We ran PBE+D3(BJ) on Sr2F3Cl (R3m) (remark: doubtful) and found that its harmonic average of the effective mass of holes over crystal directions is 2.857 m0.

When ordered ScTa0.5Nb0.5O4 (C222) is calculated with MS2 (remark: doubtful), the harmonic average of the effective mass of holes over crystal directions is 1.904 m0.

When Bi2ZnS4 (I-42d) is calculated with PBE+D3(BJ), the harmonic average of the effective mass of holes over crystal directions is 2.283 m0.

We ran DFT-r2SCAN on KBi4O6I (P6/mmm) (remark: doubtful) and found that its harmonic average of the effective mass of holes over crystal directions is 1.342 m0.

We ran r²SCAN+rVV10 on PbGeF4 (P21) (remark: doubtful: it relaxed to a cell whose proportions differ from the given one's by over 8%) and found that its harmonic average of the effective mass of holes over crystal directions is 3.692 m0.

We ran DFT-PBEsol on ordered Cd0.8Zn0.2Se0.8S0.2 (Cm) and found that its harmonic average of the effective mass of holes over crystal directions is 0.175 m0 and its ΔE_mix vs. Cm Cd4ZnS5 and Cm Cd4ZnSe5 is 6.319 meV atom⁻¹.

We ran DFT-PBE on LiBiHf2O6 (R3) and found that its harmonic average of the effective mass of holes over crystal directions is 2.255 m0.

When ZnSnO2 (Cm) is calculated with DFT-PBE, the harmonic average of the effective mass of holes over crystal directions is 0.343 m0.

We ran DFT-PBE on CaZnCr4S8 (F-43m) and found that its harmonic average of the effective mass of holes over crystal directions is 2.854 m0, its maximum local spin moment is 2.932 Bohr magnetons and its ΔE_mix vs. Fd-3m ZnCr2S4 and Fd-3m CaCr2S4 is 17.74 meV atom⁻¹.

We ran DFT-PBE on MgZnSiO4 (Imma) and found that its harmonic average of the effective mass of holes over crystal directions is 1.168 m0, its isotropic shear modulus μ (Hill approximation) is 91.82 GPa, its Hill-averaged Young's modulus is 235.2 GPa, its Hill-averaged Poisson ratio is 0.281, its polycrystalline longitudinal elastic wave velocity v_l is 8.293 km s⁻¹ and its transverse sound velocity v_t of the polycrystalline aggregate is 4.580 km s⁻¹.

We ran PBE+D3(BJ) on Ge2SiCN4O2 (P1) and found that its harmonic average of the effective mass of holes over crystal directions is 1.624 m0 and its ΔE_mix vs. Cc GeSiN2O and Cc GeCN2O is 20.87 meV atom⁻¹.

When SnGeSi4O12 (C2) is calculated with TPSS (remark: doubtful), the harmonic average of the effective mass of holes over crystal directions is 3.158 m0.